NbMoN2 [P-6m2], neutral Nb vacancy, periodic cell with 36 atoms | v2-sregTM | DOS within ~0.4 eV of E_F: 0.360 states/eV per atom
Ta4Nb4AsP7 [Cm], Hf substitutional on Ta (site 2 of 4), 1 out of 8 | WC | DOS within ~0.4 eV of E_F: 0.350 states/eV per atom